Q: What does MS2 give for Ir1 Si1 Zr1 [P-62m]?
A: The calculated Eg is 0.00 eV.
Experiment gives Ir1 Si1 Zr1 (C37 (Co2Si type), Pnma) a band gap of 0 eV (a metal, no gap).

Q: What does SCAN give for PtP [R-3m] (-1.5% biaxial strain in the (0001) plane)?
A: The calculated Eg is 0.00 eV.

Q: What does r2SCAN+rVV10 give for Ge1 Mo1 O2 [P3m1] (on the lattice of MoSnO2)?
A: The calculated Eg is 0.00 eV.

Task: estimate the r2SCAN+rVV10 result for Cu1 Ni2 Pd2 [Cmcm].
Answer: calculated Eg 0.00 eV

Task: estimate the LDA result for Co2 Pt1 [Cmcm] (spins parallel).
Answer: calculated Eg 0.00 eV

Task: estimate the GGA-PBEsol result for C1 Cu1 P1 S1 [Cm].
Answer: calculated Eg 0.00 eV

Q: What does MS2 give for Co1 Mo1 Zr4 [I422] (on the lattice of Zr4FeCo)?
A: The calculated Eg is 0.00 eV.

Q: What does evGW0@r2SCAN give for KPH [P1] (-1.5% uniaxial strain along [100])?
A: The calculated Eg is 3.90 eV.